{"compound": "Sc3Ru3Ge2P", "space_group": "P-62m", "method": "DFT (r2SCAN)", "resistivity times mean free path along worst axis [×10⁻¹⁶ Ω m²]": 274}
{"compound": "Hf6InBi", "space_group": "Pm-3", "method": "DFT (r2SCAN)", "elastic constant (C11) [GPa]": 221, "elastic constant (C12) [GPa]": 55.5, "elastic constant (C44) [GPa]": 15.8}
{"compound": "PtMgNd", "space_group": "P-62m", "method": "DFT (r2SCAN)", "remark": "4f levels left out", "calculated band gap [eV]": 0.00}
{"compound": "SrH2Br4", "space_group": "I-42d", "method": "r2SCAN+rVV10", "formation energy [eV/atom]": -1.14}